RbFeTi3O8 in Cm was studied in r2SCAN+U, where its bulk modulus K equals 144 GPa. Ti2In2N in P63/mmc was studied in r²SCAN, where its bulk modulus K equals 114 GPa.